## Ga4Sb3As (I-42m), (001) surface, ending in half a plane of Sb over 2 Ga, from the bulk band edges
r²SCAN+rVV10 results
electron affinity: 4.30 eV